crystal, case, functional, CQ(⁶⁹Ga) [MHz], asymmetry of the EFG tensor, N↑ − N↓ in the atom's Voronoi cell [electrons], site-projected net spin of p character (PAW sphere) [electrons]
α-gallium mononitride, "Ga vacancy, charge -2, spin 1/2, about Cs symmetry, nucleus: Ga with 4 N at 1.95 to 1.96 Å, 3.49 Å from the atom with the most spin", HSE06, 2.29, 0.65, -0.001, -0.001